DFT results

Task: estimate the DFT (r2SCAN) result for an ordered substitutional alloy with Re occupying 1/16 of the Ru sites in Ru (space group P63/mmc) (cell formula Ru15Re, SG P-6m2, charge 0, tensile axis [0001], other σ_ij = 0).
Answer: true tensile stress (at 10.5% tensile strain) 45.2 GPa, true tensile stress (at 11.1% tensile strain) 45.2 GPa, true tensile stress (at 11.4% tensile strain) 44.9 GPa, true tensile stress (at 11.8% tensile strain) 44.6 GPa, true tensile stress (at 12.5% tensile strain) 43.9 GPa and true tensile stress (at 15% tensile strain) 40.2 GPa

Task: estimate the harmonic transition-state theory on RPBE//rev-vdW-DF2 result for the decomposition of chemisorbed or physisorbed CH2C(O)CHC(CH)O to surface-bound CH2CCHC(CH)O and O on Al/Ru-terminated RuAl(110).
Answer: log10 of the forward rate constant in s⁻¹ (200 °C) 3.6, log10 of the forward rate constant in s⁻¹ (300 °C) 5.2, log10 of the forward rate constant in s⁻¹ (400 °C) 6.4 and log10 of the backward rate constant in s⁻¹ (300 °C, per site at unit coverages) 2.9

Q: What does hybrid DFT (HSE06) give for a gallium interstitial (Ga_i) in 3C-GaP (spin state with total moment 0 μB for defect charge +1 and 1 μB for defect charge 0) (remark: one charge is never the lowest (negative U))?
A: The transition level above valence band (+1/0) is 2.09 eV and the transition level below conduction band (+1/0) is 0.17 eV.

Q: What does HSE06 on r²SCAN geometries give for a Ga atom (bonded to 6 O; 3.54 Å from the defect) at an O vacancy with one H 2.6 Å away (charge -1; as H on metal; the missing O was bonded to 1 In, 1 Ga and 1 Zn; the metals nearest to the vacant site are In at 1.5 Å, Ga at 1.6 Å, Ga at 2.6 Å, Ga at 3.5 Å and Ga at 3.6 Å) in amorphous InGaZnO4 (a-InGaZnO4) (remark: such values missed their lab check; a learned potential made the glass; the structure isn't a minimum in HSE06; metals trap two of the electrons, and in HSE06 such forms are almost never as stable as charge +1)?
A: The quadrupole coupling C_Q of ⁷¹Ga is 7.0 MHz.

Q: What does r²SCAN+rVV10 give for Mg/Sn co-doped zinc-blende GaN (8.33% Mg and 8.33% Sn, as fractions of cation sites) (zero pressure, one Ga40Mg4Sn4N48 SQS)?
A: The effective coordination number of N is 4.0 and the mean bond length of N is 1.964 Å.

Q: What does r²SCAN + T-matrix and Boltzmann transport give for substitutional manganese on the gallium site (Mn_Ga) in α-Ga2O3 (space group R-3c) (q = +1, S = 3/2, n_def = 1×10²⁰ cm⁻³, without phonon–carrier scattering, orientational average) (remark: this method missed its lab check on dopants that give free carriers; the defect's scattering is probably a little low; leaves out scattering by the defect's spin or reorientation)?
A: The lattice thermal conductivity at 300 K (with only the defect's force-constant change) is 15.8 W/(m K).

Task: estimate the r²SCAN+rVV10 result for a parallel bilayer of CdCl2 on ZrSe2 with its upper layer shifted 1/6 of the cell's long diagonal from AbC CaB stacking (ABC notation read from the bottom, anion planes capitalized, common strained lattice, AbC AbC reached at 1/3) (remark: not checked against measurements).
Answer: energy relative to AbC AbC stacking 42.84 meV per unit cell, interlayer spacing between the facing atomic planes 3.449 Å and electrostatic potential step (vacuum above minus below) 76.0 mV

Q: What does DFT (r2SCAN) give for an In atom (neighbours O at 2.11, 2.13, 2.25, 2.26, 2.27 and 2.50 Å; nearest metal Ga at 3.10 Å; 4.33 Å from the defect) at an O vacancy holding one H (charge 0; as H on metal; the missing O was bonded to 4 Ga; nearest metals Ga at 1.7 Å, Ga at 2.0 Å, Ga at 2.1 Å, Ga at 2.1 Å and Ga at 3.3 Å) in non-crystalline In-Ga oxide of metal composition In:Ga = 1:2 (remark: a learned potential made the glass; this form is never the stable one in HSE06)?
A: The net s spin on the atom (in its PAW sphere) is 0.006 electrons, the net p spin on the atom (in its PAW sphere) is 0.003 electrons and the net d spin on the atom (in its PAW sphere) is 0.001 electrons.

Q: What does rev-vdW-DF2 give for a cluster of 4 Mn atoms on Si(111) with each top Si atom bonded to one CH3 (lowest-energy isomer identified, without surface reaction) (remark: the same calculation in r2SCAN+rVV10 missed its lab check; rests on an intact structure that is metastable against reacting with the surface; the program warned about an electronic state; its magnetic state differs between methods)?
A: The binding energy per atom against free atoms (positive if bound) is 1.08 eV.

Q: What does rev-vdW-DF2 on r²SCAN+rVV10 geometries give for one Xe atom in amorphous hydrogenated silicon with 10 at.% hydrogen content (simulated as H12Si108) (energetically preferred site in one glass model, centered 2.47 Å from the nearest atom of the unperturbed network, closest approach Xe–H at 2.77 Å) (remark: not checked against measurements; a learned potential made the glass)?
A: The solution energy (from the free gas, negative if bound) is -0.07 eV.

Q: What does DD-PBE0 on HSE06 geometries give for La on Al's site next to Zn on Al's site in alpha-Al2O3 (space group R-3c) (charge 0, spin 1/2, about C1 symmetry, nucleus: Al with 6 O at 1.85 to 1.96 Å, 1.9 Å from the atom with the most spin) (remark: the isotropic part lacks core polarization)?
A: The isotropic ²⁷Al hyperfine coupling a is -12.4 MHz and the axial ²⁷Al hyperfine coupling b (A∥ = a + 2b) is 2.05 MHz.

Q: What does DFT (r2SCAN) give for an O atom (bonded to 3 In and 1 Zn; to 3 In without the defect; 3.03 Å from the defect) at an O vacancy with one H 3.7 Å away (charge -1; as H on metal; the missing O was bonded to 1 In, 1 Ga and 2 Zn; the metals nearest to the vacant site are Zn at 1.6 Å, In at 2.0 Å, In at 2.2 Å, Zn at 2.3 Å and Ga at 3.0 Å) in amorphous 4:2:3 indium-gallium-zinc oxide (remark: not checked against measurements; a learned potential made the glass; it may ionize in a larger cell; metals trap two of the electrons, and in HSE06 such forms are almost never as stable as charge +1; without the cell's charged background, about 0.2 eV higher per unit of positive charge; with the core hole its sign may differ)?
A: The initial-state O 1s binding-energy shift (relative to its element's mean in the defect-free film) is 0.22 eV and the initial-state O 1s binding-energy shift (relative to the same atom without the defect) is 0.47 eV.